Calculated properties

HISS predicts that ordered Ta1.5Nb0.5Ru (C2/m, No. 12) (remark: doubtful: it includes the strain energy of another functional's geometry) has an energy difference ΔE with respect to the Amm2 ordered configuration of 3.961 meV atom⁻¹.
rev-vdW-DF2 predicts that B2PN (Cmm2, No. 35) (Pmm2 chemical order, 67% hetero-pairs) has an energy difference ΔE with respect to the Amm2 ordered configuration of 13.99 meV atom⁻¹.
PBEsol0+SOC predicts that Ti3Ir2NiIn2Si (Amm2) (Pm order with 30% unlike pairs) (remark: doubtful: it includes the strain energy of another functional's geometry) has an energy difference ΔE with respect to the Amm2 ordered configuration of -0.050 meV atom⁻¹.
r2SCAN-L predicts that Cu3SrBaO5 (C2/m, No. 12) (C2/m chemical order, 80% hetero-pairs) (remark: doubtful: it includes the strain energy of another functional's geometry) has an energy difference ΔE with respect to the Amm2 ordered configuration of -2.877 meV atom⁻¹.
optB88-vdW gives CrMo2WC4 (Cm, No. 8) (remark: doubtful: it includes the strain energy of another functional's geometry) an energy difference ΔE with respect to the Amm2 ordered configuration of -2.127 meV atom⁻¹.
SevenNet-0 (machine-learned potential) gives Co4Ir2V3Ta (Cmmm, No. 65) (remark: doubtful: the cells may differ in a second way, such as a distortion that only some of them made, so their differences needn't come from the stated change) an energy difference ΔE with respect to the Amm2 ordered configuration of -54.15 meV atom⁻¹.
hybrid DFT (HSE06) gives NiPtRu4 (Pm, No. 6) (Pm ordered phase) (remark: doubtful: it includes the strain energy of another functional's geometry) an energy difference ΔE with respect to the Amm2 ordered configuration of -10.55 meV atom⁻¹.
DFT (r2SCAN) gives FeCoB2 (P21/m) (P21/m order with 40% unlike pairs) (remark: doubtful: it includes the strain energy of another functional's geometry) an energy difference ΔE with respect to the Amm2 ordered configuration of 13.96 meV atom⁻¹.
hybrid DFT (HSE06) predicts that ordered Sn0.25Ge0.125Si0.625 (Ima2, No. 46) has an energy difference ΔE with respect to the Amm2 ordered configuration of 7.941 meV atom⁻¹.
SG4 predicts that ordered Ge0.25Sn0.75Te0.25Se0.75 (Imma, No. 74) (Imma chemical order, 50% hetero-pairs) (remark: doubtful: it includes the strain energy of another functional's geometry) has an energy difference ΔE with respect to the Amm2 ordered configuration of 4.567 meV atom⁻¹.
DFT (r2SCAN) gives PtCo5MoTa (P1, No. 1) (remark: doubtful) an energy difference ΔE with respect to the Amm2 ordered configuration of 0.540 meV atom⁻¹.
optB88-vdW predicts that SnGa2Pd3Sr3 (Cm, No. 8) (remark: doubtful: it includes the strain energy of another functional's geometry) has an energy difference ΔE with respect to the Amm2 ordered configuration of -3.282 meV atom⁻¹.
DFT-LDA gives ordered Cd0.5Hg0.5Se0.25Te0.75 (Ima2, No. 46) (remark: doubtful: it includes the strain energy of another functional's geometry) an energy difference ΔE with respect to the Amm2 ordered configuration of 5.820 meV atom⁻¹.
TM gives InGaB2P4 (P1) (remark: doubtful: it includes the strain energy of another functional's geometry) an energy difference ΔE with respect to the Amm2 ordered configuration of -7.828 meV atom⁻¹.
DFT (r2SCAN) predicts that ordered MnGaAl0.5In0.5 (Cm, No. 8) (remark: doubtful) has an energy difference ΔE with respect to the Amm2 ordered configuration of 3.518 meV atom⁻¹.
DFT (r2SCAN) predicts that Al3NiPt2Zr2Hf (Cm, No. 8) (remark: doubtful: the cells may differ in a second way, such as a distortion that only some of them made, so their differences needn't come from the stated change) has an energy difference ΔE with respect to the Amm2 ordered configuration of -10.88 meV atom⁻¹.